We ran rev-vdW-DF2 on Bi4GeTe7 (P-3m1) and found that its atomic volume is 33.3 Å3/atom. We ran PBEsol on M'-YTaO4 (P2/c) and found that its ΔE relative to P-4m2 is -201.5 meV atom⁻¹. When O6Pb2TiZr (Pmm2) is calculated with PBE (remark: doubtful: it includes the strain energy of another functional's geometry), the E_form is -2.38 eV per atom. When Mg2Pb2S5Sn (R3m) is calculated with PBEsol (remark: doubtful: the gap is so narrow that the bands may be inverted), the directionally averaged hole effective mass (harmonic mean) is 0.273 m_e.